First-principles data

According to r2SCAN meta-GGA, rhombohedral SrCu₂Sn (R3̄m, rhombohedral) has a DOS at the Fermi level of 0.27 per eV per atom.
According to r2SCAN meta-GGA, tetragonal Hf₂CrIn (P4/mmm, tetragonal) has a DOS at the Fermi level of 0.50 per eV per atom.
At the r2SCAN meta-GGA level, rhombohedral MgScS₂ (R3̄m, rhombohedral) shows a DOS at the Fermi level of 0.42 per eV per atom.
At the r2SCAN meta-GGA level, AgCuAsS4 (I-4) shows a DOS at the Fermi level of 0.61 per eV per atom.
According to r2SCAN meta-GGA, tetragonal Zr₂PtBe₂ (P4/mbm, tetragonal) has a DOS at the Fermi level of 0.61 per eV per atom.
At the r2SCAN meta-GGA level, rhombohedral LiSnS₂ (R3̄m, rhombohedral) shows a DOS at the Fermi level of 0.35 per eV per atom.
At the r2SCAN meta-GGA level, monoclinic Sr₂RhIrO₆ (C2/m, monoclinic) shows a DOS at the Fermi level of 0.21 per eV per atom.
According to r2SCAN meta-GGA, Ca2C (P4/mmm) has a DOS at the Fermi level of 0.85 per eV per atom.